NiPdCo2Fe6 in #99 / DFT (PBEsol) / formation energy from the elements 0.01 eV per atom
Sn3TaSSe7 in #156 / r2SCAN+D3(BJ)-ATM / volume per atom 25.0 Å³/atom
W3VSe5Te3 in #156 / DFT-LDA / density of states within about 0.4 eV of the Fermi energy 0.467 states/eV per atom / maximum site-projected spin moment 0.002 μ_B
Al4In2AsPSb4 in #8, +3.38% shear strain between [001] and [010] / HSE06 hybrid DFT / computed band gap 0.20 eV